Simulation summary

With r2SCAN+rVV10, we obtain for a single Ag adatom on Au(111) under 3% of biaxial compression a shortest adatom–Au bond length at the saddle point of the hop with the lowest activation energy of 2.67 Å, a height above the topmost atom of the clean surface at the saddle point of the lowest-barrier hop of 2.10 Å, a Bader partial charge at the lowest-barrier hop's transition state of 0.29 e and an adatom local spin magnetic moment, magnitude, by Hirshfeld analysis at the saddle of the minimum-barrier hop of 0.00 Bohr magnetons.